According to B3LYP, a Cr dopant on a W site (Cr_W) in ordered W0.5Mo0.5O2 (P-6m2) (1-in-4 doping, with +2% equibiaxial strain parallel to (0001)) has a theoretical widest gap near the Fermi level of 1.227 eV and a theoretical gap between filled and empty levels of 1.227 eV.